First-principles data

formula; space group; case; functional; remark; result
Cu; Fm-3m; migration of a substitutional Ga impurity atom into a neighboring V_Cu, jump distance 2.53 Å, fractional displacement (0, 0.5, 0.5); r2SCAN + a wind-force scattering model; this method missed its lab check; electron-wind coefficient K = Z*_wind ρ for current along the jump (negative for a push along the electron flow) -166 micro-ohm cm
RuO2 adsorbed on the Ru(10-11) surface; -; -; RPBE//rev-vdW-DF2; the same calculation in rev-vdW-DF2 missed its lab check; "E_ads (negative if bound) -4.76 eV; E_form (ref. Ru(s), H2O(g), H2(g)) 0.52 eV"
sulfur substituting for silicon at the (211) twin boundary in C11b MoSi2; -; A = 0.85 nm² per solute; PBEsol; not checked against measurements; Rice-Wang strengthening energy per solute atom (positive = strengthening, negative = embrittling), solute in its most stable site on either fracture surface -1.51 eV
gaseous HfCl3(C2H4); -; name: trichloro(ethylene)hafnium; ωB97M-V//ωB97X-D3(BJ); not checked against measurements; adiabatic EA 2.46 eV
freestanding (101)-oriented tetragonal HfO2 (P42/nmc) thin film with a thickness of 6 cation layers; -; Miller indices refer to a 3.6 × 3.6 × 5.2 Å cell, 1×2 supercell, clean surfaces; LDA on r2SCAN+rVV10 geometries; not checked against measurements; energy of the uncleaved crystal above the bulk monoclinic phase (space group P21/c) 114.6 meV per cation
gas-phase dissociative electron attachment e⁻ + InH2Et → InHEt + H⁻; -; -; ωB97M-V//ωB97X-D3(BJ); not checked against measurements; thermochemical threshold at 0 K 2.28 eV
amorphous In-Ga-Zn-O (In:Ga:Zn = 4:1:1); -; "In atom (bonded to 6 O; to 5 O without the defect; 2.72 Å from the defect) at interstitial H (charge +1; as a hydroxyl; nearest metals Zn at 2.3 Å, In at 2.6 Å, Ga at 2.7 Å, In at 2.7 Å and In at 2.9 Å)"; HSE06 on r2SCAN geometries; "such values missed their lab check, which had only other elements; a learned potential made the glass; includes a lasting rearrangement of the glass"; ¹¹⁵In NMR quadrupolar coupling parameter C_Q 313 MHz
MeSO3H adsorbed on bare W(110); -; coverage 0.88 per nm², intact; r2SCAN+rVV10; at best metastable, as a reacted form is lower in r2SCAN+rVV10; "deformation energy of the surface 0.15 eV; ΔE_def of the adsorbate 0.29 eV; adsorbate-surface interaction energy relative to the deformed fragments -1.64 eV; E_ads,nl (nonlocal dispersion part of the adsorption energy) -0.37 eV"
1L-GeS in the SnS-type phase; -; biaxial strain of +2%, optimized from a polar starting geometry; LDA; not checked against measurements; "σ_2D along the armchair direction (tensile > 0) 1.05 N/m; 2D membrane stress in the zigzag (ZZ) direction (+ tensile, − compressive) 1.60 N/m"
a-SiO2 with a surface OH coverage of 4.1 per nm²; -; "reaction O-H* + HfCl4 → O-HfCl3* + HCl at a full inhibitor layer of 1,3-dimethylimidazol-2-ylidene (bound by IMe + H* → C5H9N2*; 0.7 per nm²), supercell area 1.45 nm², p_gas = 10 Pa"; transition-state theory on ωB97M-V//r2SCAN+rVV10; "not checked against measurements; one patch of a glass that a learned potential made; the slab has a lower form; with estimated vibrations"; "activation energy of the reaction from the adsorbed state, from the local Arrhenius slope at 250 °C 0.90 eV; log10 of the rate constant from the adsorbed state in s⁻¹ at 250 °C 4.4; log10(k_−1/s⁻¹) for the reverse step at 250 °C 8.9; kB T² d ln k_des/dT for the gaseous product at 250 °C 0.29 eV; log10(k_des/s⁻¹) of the gaseous product at 250 °C 12.9; log10 of the fraction of impinging molecules that react at 250 °C 0.0"
gaseous AlMe(AsH3); -; name: (arsine)(methyl)aluminium; binary-encounter-Bethe (BEB) theory on Hartree-Fock orbitals with an ωB97M-V threshold; not checked against measurements; "8 eV total electron ionisation (EI) cross-section 0.387 Å²; 10 eV total electron ionisation (EI) cross-section 1.35 Å²; 12 eV total electron ionisation (EI) cross-section 2.35 Å²; 15 eV total electron ionisation (EI) cross-section 4.04 Å²; 20 eV total electron ionisation (EI) cross-section 7.15 Å²; 30 eV total electron ionisation (EI) cross-section 10.6 Å²"
initially bare CoSi2(111), ending in a Si-Co-Si trilayer, after adsorbing 16.4 H per nm²; -; cell area 1.10 nm²; r2SCAN+rVV10; -; broken back-bond count per simulation cell 0.0